Calculated properties

transition-state theory on r2SCAN+rVV10 run on Zn monomer at an A step (square microfacet) on Ir(111) (remark: this method missed its lab check on barriers; only a scale, as the barrier is under 3 kT) finished: step-down hop rate per path at 25 °C = 1.1e+11 s⁻¹, step-down hop rate per path at 100 °C = 2e+11 s⁻¹, step-down hop rate per path at 250 °C = 3.8e+11 s⁻¹, step-down hop rate per path at 400 °C = 5.5e+11 s⁻¹
PBE0-D3(BJ) on r2SCAN+rVV10 geometries run on BPSG oxide with atomic ratios B/Si = 3/14 and P/Si = 2/14 (simulation cell Si28B6P4O75), reaction P-O + HCl → P-Cl + H-O of one molecule with one P-O bond, single site picked for low TS energy, d(P–O) = 1.57 Å, attacked P coordination 4 O, leaving O coordination 1 P + 1 Si, ∠P–O–Si = 151° (remark: the glass is a bond-switching model) finished: calculated Eg (Γ point, unreacted cell without the molecule) = 7.81 eV, calculated Γ-point band gap of the supercell in the pre-reaction complex = 7.25 eV, calculated Γ-point band gap of the product supercell = 7.83 eV
HSE06 on r2SCAN geometries run on anatase TiO2 (I41/amd) containing 1.8×10²¹ cm⁻³ substitutional F on O sites (3.12% site fraction), neutral dopants on a regular lattice, r2SCAN cell of the dopant-free crystal, SOC off (remark: not checked against measurements) finished: Fermi velocity relative to that of the undoped band, corrected for supercell zone folding = 1.03, band-unfolding weight on the Fermi surface = 97 %, proportion of the band's wavefunction weight on F sites at E = EF = 0.1 %, host band weight on the substitution site before doping (at the Fermi surface) = 0.1 %
r2SCAN+rVV10//rev-vdW-DF2 run on bond scission in TaBr5* yielding TaBr4* + Br* on Al-terminated Al3Ta(110) after adsorption of an additional 17.2 Al atoms nm⁻², lateral cell area: 1.4 nm² (remark: the same calculation in rev-vdW-DF2 missed its lab check on clean surfaces' barriers; the saddle has no imaginary mode on a rigid slab; the top lies below the separated reactants or products) finished: activation energy (Ea) relative to the adsorbed reactant state = -0.04 eV, transition-state energy referenced to the vapour-phase reactant = -1.23 eV, difference in gas-referenced transition-state energy between the covered and clean surfaces (covered − clean) = 1.17 eV
HSE06-D3(BJ)//r2SCAN+rVV10 run on bulk LiF (space group Fm-3m), etch reaction LiF(s) + iPrOH(g) → Li(OiPr)(g) + HF(g) (remark: only r2SCAN+rVV10 has a lab check's verdict) finished: overall reaction energy, normalised to the number of atoms removed = 3.81 eV
ωB97M-V/SMD//B3LYP-D4 with no outer waters run on aqueous conversion of [Ti(C3H2O4)2(OH)2]²⁻ (octahedral, singlet, ligand bound by 4 carboxyl O) to [TiO(C3H2O4)2]²⁻ (square pyramidal, singlet, ligand bound by 4 carboxyl O), balanced by liquid water; ligand, in any protonation state: malonate (remark: not checked against measurements) finished: change in standard Gibbs free energy at 25 °C = 1.9 kJ/mol
ωB97M-V with measured sublimation enthalpies and rev-vdW-DF2's formation energy of the solid run on the reaction 3/2 [Al(N(CH3)2)3]2(g) + 2 Ni(CO)4(g) → Ni2Al3(s) + 9 CH3NCH2(g) + 8 CO(g) + 9/2 H2(g) (remark: this method missed its lab check) finished: ΔH_rxn(298 K) = 14.35 eV
LAK on r2SCAN geometries run on a-Ga-Zn-O (cation ratio Ga:Zn = 2:1), Ga atom (bonded to 4 O at 1.83 to 1.86 Å), defect-free, melt-quenched sample 6 (remark: such values missed their lab check; a learned potential made the glass) finished: ⁷¹Ga quadrupolar coupling constant C_Q = 18.1 MHz